{"compound": "hydroxylated α-cristobalite SiO₂(101) (single silanols, 4.9 OH/nm²)", "system": "band of the Si-O stretch of OH bonded to Hf and Si (one mode per cell) at the reacting site after the step Hf-O-H* + SiMe3(NMe2) → Hf-O-SiMe3* + HNMe2 (earlier: HfCl4 binds at O-H and loses Cl as HCl, then H2O replaces the grafted group's Cl with OH, releasing HCl (three times)), lateral cell size 1.6 nm²", "method": "rev-vdW-DF2", "remark": "another conformer than in r2SCAN+rVV10; the product may have lower forms", "mean length of the stretching bonds [Å]": 1.677}
{"compound": "β-Si₃N₄(0001) covered with NH₂ (6.0 nm⁻²) and NH (6.0 nm⁻²)", "system": "band of the N-H stretch of hydrogen-bonded NH2 bonded to Si (the higher in wavenumber of 2 such; one mode per cell) at the reacting site after the step N-HfCl(NH2)2* + NH3 → N-Hf(NH2)3* + HCl (earlier: HfCl4 binds at N-H and loses Cl as HCl, then NH3 replaces the grafted group's Cl with NH2, releasing HCl (twice)), lateral cell size 1.5 nm²", "method": "r²SCAN+rVV10", "remark": "the product may have lower forms", "mean length of the stretching bonds [Å]": 1.023, "Cartesian force constant between the bond's two atoms (along the bond) [eV/Å²]": 37.4, "hydrogen-bond length from H to N [Å]": 2.16}
{"compound": "amorphous InGaZnO₄ surface model (OH coverage = 6.9 nm⁻²)", "system": "band of the Si-H stretch of SiH2 bonded to two O (the higher in wavenumber of 2 such; one mode per cell) at the reacting site after the step O-H* + O-SiH2(NEt2)* → (O)2SiH2* + HNEt2 (earlier: SiH2(NEt2)2 binds at O-H and loses NEt2 as HNEt2), lateral cell size 1.2 nm²", "method": "DFT (PBEsol)", "remark": "one small patch, and a learned potential made the glass; the product may have lower forms", "mean length of the stretching bonds [Å]": 1.498}
{"compound": "Ru(0001), with a quarter layer of O in hcp hollows (2×2)", "system": "band of the Mo-O stretch of O bonded to Mo and Ru (one mode per cell) at the reacting site after the step MoO2Cl2 → MoO2Cl* + Cl*, lateral cell size 1.0 nm²", "method": "DFT (PBEsol)", "remark": "the product may have lower forms", "mean length of the stretching bonds [Å]": 1.776}
{"compound": "(001) face of silicon (2×1 structure, rest of the surface covered with H)", "system": "band of the Si-O stretch of OH bonded to Si (mixed with the bend of OH bonded to Si; motion of the slab's own bonds; the higher in wavenumber of 2 such; one mode per cell) at the reacting site after the step H2O(g) → OH* + H* (at the two atoms of one dimer (bare Si and bare Ge)), lateral cell size 2.4 nm²", "method": "DFT (PBEsol)", "remark": "the product may have lower forms", "mean length of the stretching bonds [Å]": 1.669}
{"compound": "bare Rh(111)", "system": "band of the symmetric Rh-F stretch of F bonded to three Rh (one mode per cell) at the reacting site before the step F* + BF2* → BF3 (earlier: BF3 dissociates at its bond to F), 1.0 nm² cell", "method": "r²SCAN+rVV10", "mean length of the stretching bonds [Å]": 2.213, "Cartesian force constant between the bond's two atoms (along the bond) [eV/Å²]": 2.9}
{"compound": "pristine Ir(111)", "system": "band of the Mo-Cl stretch of Cl bonded to Mo (one mode per cell) at the reacting site after the step MoO2Cl2 → MoOCl2* + O*, lateral cell size 1.0 nm²", "method": "DFT (PBEsol)", "remark": "the product may have lower forms", "mean length of the stretching bonds [Å]": 2.249}
{"compound": "bare W(110)", "system": "band of the symmetric C-H stretch of CH2 bonded to C and S (one mode per cell) at the reacting site after the step EtSH → SEt* + H* (EtSH dissociates at a bond to H), 1.1 nm² cell", "method": "rev-vdW-DF2", "remark": "the product may have lower forms", "mean length of the stretching bonds [Å]": 1.101}
{"compound": "bare anatase TiO2(101)", "system": "band of the Mo-O stretch of O bonded to Mo (one mode per cell) at the reacting site before the step MoO2Cl* → MoO2* + Cl* (earlier: MoO2Cl2 dissociates at its bond to Cl), 1.2 nm² cell", "method": "DFT (PBEsol)", "mean length of the stretching bonds [Å]": 1.673}
{"compound": "Ge(100)-(2×1), with one OH and one H on each dimer, and every OH on the same side of the row", "system": "band of the O-H stretch of OH bonded to Ge (one mode per cell) at the reacting site after the step O-H* + HfCl4 → O-HfCl3* + HCl, 1.3 nm² cell", "method": "r²SCAN+rVV10", "remark": "the product may have lower forms", "mean length of the stretching bonds [Å]": 0.964, "Cartesian force constant between the bond's two atoms (along the bond) [eV/Å²]": 49.1}
{"compound": "hydroxylated (-111) surface of monoclinic HfO₂ with 2.3 terminal OH/nm² and 2.3 bridging OH/nm²", "system": "band of the O-H stretch of OH bonded to two Hf (one mode per cell) at the reacting site before the step O-MoF5* + H2O → O-MoF4(OH)* + HF (earlier: MoF6 binds at O-H and loses F as HF), lateral cell size 1.3 nm²", "method": "r²SCAN+rVV10", "remark": "other bonds also changed, which the equation doesn't show", "mean length of the stretching bonds [Å]": 0.960, "Cartesian force constant between the bond's two atoms (along the bond) [eV/Å²]": 50.4}
{"compound": "bare Al(111)", "system": "band of the antisymmetric N-C stretch of CH3 bonded to N (mixed with the rock of CH3 bonded to N; the lower in wavenumber of 2 such; one mode per cell) at the reacting site before the step SiMe3* → SiMe2* + Me* (earlier: SiMe3(NMe2) dissociates at its bond to NMe2), 1.1 nm² cell", "method": "r²SCAN+rVV10", "mean length of the stretching bonds [Å]": 1.474, "Cartesian force constant between the bond's two atoms (along the bond) [eV/Å²]": 17.3, "share of the named motion in the band [%]": 50}
{"compound": "AlN(10-10) surface with each top-layer Al capped by one OH and each top-layer N by one H", "system": "band of the Al-O stretch of OH bonded to Al and Mo (one mode per cell) at the reacting site after the step O-H* + MoO2Cl2 → O-MoO2Cl* + HCl, lateral cell size 0.9 nm²", "method": "rev-vdW-DF2", "remark": "the product may have lower forms", "mean length of the stretching bonds [Å]": 1.765}
{"compound": "pristine Mo(110)", "system": "band of the C-H stretch of CH3 bonded to C (the lower in wavenumber of 2 such; one mode per cell) at the reacting site before the step Et* + H* → C2H6 (earlier: C2H6 dissociates at a bond to H), lateral cell size 1.1 nm²", "method": "DFT (PBEsol)", "mean length of the stretching bonds [Å]": 1.182}